{"compound": "ordered Ba0.5Ca0.5WO4", "space_group": "#82", "method": "DFT-LDA", "remark": "doubtful", "mean electron mass [electron masses]": 1.86}
{"compound": "Sb3AsN4O4", "space_group": "#1", "method": "r2SCAN meta-GGA", "mean electron mass [electron masses]": 0.49}
{"compound": "Al4Se3SCl4", "space_group": "#156", "method": "r2SCAN+D3(BJ)", "mean electron mass [electron masses]": 0.35}
{"compound": "In2AlNP2", "space_group": "#119", "method": "HSE06 hybrid DFT", "mean electron mass [electron masses]": 0.12}
{"compound": "LiCd2InTe2Se2", "space_group": "Fmm2", "method": "optB88-vdW", "mean electron mass [electron masses]": 0.11}
{"compound": "ordered Na2CdSTe0.5Se0.5", "space_group": "#8", "method": "DFT-LDA", "mean electron mass [electron masses]": 0.11}
{"compound": "Na6OTe2", "space_group": "#225", "method": "r2SCAN meta-GGA", "mean electron mass [electron masses]": 0.21}
{"compound": "La2GaSbTe6", "space_group": "#8", "method": "r2SCAN+D3(BJ)-ATM", "remark": "doubtful: the gap is so narrow that the bands may be inverted", "mean electron mass [electron masses]": 0.29}
{"compound": "Cd2HgSeTe2", "space_group": "P3m1", "method": "EV93", "mean electron mass [electron masses]": 0.06}
{"compound": "Ti4IrRh3Sb4", "space_group": "#215", "method": "r2SCAN meta-GGA", "mean electron mass [electron masses]": 0.66}
{"compound": "CsK2P", "space_group": "#225", "method": "BEEF-vdW", "mean electron mass [electron masses]": 0.16}
{"compound": "Pb2SnZnS4", "space_group": "#6", "method": "DFT (PBEsol)", "mean electron mass [electron masses]": 0.49}